Q: What does r2SCAN ΔSCF give for a pair made of an Al atom occupying an Y lattice site and a N atom occupying an O lattice site in cubic Y2O3 (charge +3, on the Y site with 6 O at 2.25 to 2.33 Å, atom: Al with 3 O at 1.76 to 1.78 Å and 1 N at 1.91 Å, part of the defect) (remark: such values missed their lab check, which had only other elements)?
A: The core-level Al 2p binding-energy shift (relative to Al on Y's site at charge 0) is 0.33 eV, the initial-state part of the Al 2p shift (relative to Al on Y's site at charge 0) is 0.36 eV and the final-state (screening) part of the Al 2p shift (relative to Al on Y's site at charge 0) is -0.03 eV.

Task: estimate the LAK ΔSCF on r2SCAN geometries result for an Al atom (bonded to 4 O at 1.74 to 1.84 Å; 2.0 Å from the defect's centre; 4.0 Å into the amorphous Al2O3 from the electrode's outer plane) at an O vacancy (2.0 Å into the amorphous Al2O3 from the electrode's outer plane) in a stack of amorphous Al2O3 between TaN(001) electrodes with 4.8 more O per nm² (remark: atoms' shifts narrowly missed their lab check; one small model of the interface; the stack has a lower, rebuilt form; includes a wider rearrangement of the stack; the frozen core made Al's shifts 12% off in test molecules).
Answer: core-level Al 2p binding-energy shift (relative to the same atom without the defect) -0.18 eV

Task: estimate the r2SCAN ΔSCF on HSE06 geometries result for an Al atom (bonded to 1 H at 1.76 Å and 4 N at 1.94 to 1.99 Å; bonded to the added H; 4.0 Å into the Al0.25Ga0.75N from the interface at the N face (000-1) of Al0.25Ga0.75N) at interstitial H (charge -1; 4.6 Å into the Al0.25Ga0.75N from the interface at the N face (000-1) of Al0.25Ga0.75N) in a stack of Si3N4/Al0.25Ga0.75N system (polar Al0.25Ga0.75N orientations) (remark: atoms' shifts narrowly missed their lab check; one small model of the interface; the frozen core made Al's shifts 12% off in test molecules).
Answer: core-level Al 2p binding-energy shift (relative to the mean line inside the Al0.25Ga0.75N without the defect) -0.48 eV

Task: estimate the HSE06 ΔSCF on r2SCAN geometries result for a Re atom occupying an Al lattice site in alpha-Al2O3 (charge -2, atom: Al with 6 O at 1.90 to 1.97 Å, 2.5 Å from the defect) (remark: such values missed their lab check, which had only other elements).
Answer: core-level Al 2p binding-energy shift (relative to the perfect crystal) -1.18 eV

Q: What does HSE06 ΔSCF give for an Al atom (bonded to 4 O at 1.74 to 1.80 Å; 2.5 Å from the defect's centre; 1.6 Å into the amorphous Al2O3 from the interface at the N face (000-1) of GaN) at an N vacancy (charge +3; 0.9 Å into the GaN from the interface at the N face (000-1) of GaN) in a stack of Al2O3-covered GaN(0001) (remark: atoms' shifts narrowly missed their lab check; one small model of the interface; the glass has partly ordered; the frozen core made Al's shifts 12% off in test molecules)?
A: The core-level Al 2p binding-energy shift (relative to the mean line inside the amorphous Al2O3 without the defect) is 1.55 eV.

Task: estimate the PBEsol ΔSCF on r2SCAN geometries result for a pair made of an Al atom occupying a Zr lattice site and a La atom occupying a Hf lattice site in HfZrO4 (space group Pc) (polar orthorhombic phase, Hf and Zr in alternate (001) planes, charge -2, atom: Al with 5 O at 1.81 to 2.01 Å, part of the defect) (remark: such values missed their lab check, which had only other elements).
Answer: core-level Al 2p binding-energy shift (relative to Al on Hf's site at charge -1) -0.22 eV